First-principles data

1. NaCa4Ta3O12 in Im-3m: HSE06+BSE binding energy of the lowest direct exciton 0.882 eV, energy of the lowest bright exciton 3.983 eV, refractive index at 589 nm with excitons 2.116
2. IrV3N in Pm-3m: HSE energy of formation -0.81 eV/atom